Computed values

1. Te₃Se₅O₁₈ (space group R3, No. 146): OFR2 (remark: doubtful: it includes the strain energy of another functional's geometry) energy of mixing from Te4O9 and Se4O9 in the R-3 structure 42.28 meV/atom